DFT results

With r2SCAN with HSE06 band edges, we obtain for PtSi in contact with ZnO (10-10) (remark: this method failed its lab check) an electron barrier of -0.07 eV and a hole barrier of 2.57 eV. With r2SCAN+rVV10 with HSE06 band edges, we obtain for R-3m PtCoO2(0001) on I4/mmm SnF4(001) (remark: this method failed a lab check: a barrier's change between two metals on one substrate) an electron barrier of 0.44 eV and a hole barrier of 5.10 eV. Calculations on the AuSn₄ (001)/BaTiSi₃O₉ (0001) interface with r2SCAN+rVV10 with HSE06 band edges (remark: this method failed a lab check: a barrier's change between two metals on one substrate) yield an electron barrier of 1.32 eV and a hole barrier of 3.75 eV. With r2SCAN+rVV10 with HSE06 band edges, we obtain for V(110) on Ta2O5(100) (B-type pentoxide structure) an electron barrier of 0.35 eV. With r2SCAN with HSE06 band edges, we obtain for Rh3Se8 on SiGe(001) (remark: this method failed its lab check) an electron barrier of 0.41 eV and a hole barrier of 0.62 eV. Calculations on Hf₂Si in contact with Si (100), with interfacial H with r2SCAN with HSE06 band edges (remark: this method failed its lab check) yield an electron barrier of 0.35 eV and a hole barrier of 0.77 eV. Calculations on the NbGe₂ (10-10)/ZnCN₂ (110) interface with r2SCAN+rVV10 with HSE06 band edges (remark: this method failed a lab check: a barrier's change between two metals on one substrate) yield an electron barrier of 2.40 eV and a hole barrier of 2.52 eV. Calculations on P6222 TaGe2(0001) on P-4m2 InGaSb2(100) [zincblende (110)] with r2SCAN+rVV10 with HSE06 band edges (remark: this method failed a lab check: a barrier's change between two metals on one substrate) yield an electron barrier of 0.06 eV and a hole barrier of 0.06 eV.